DFT results

[r2SCAN] ZrGaSbO6 [P4_2nm, no. 102], 121Sb Mössbauer effect: isomer shift against InSb (Sb) = 8.36 mm/s, quadrupole coupling (Sb) = 1.87 mm/s, field gradient Vzz (Sb) = -4.27 ×10²¹ V/m², field gradient's asymmetry (Sb) = 0.12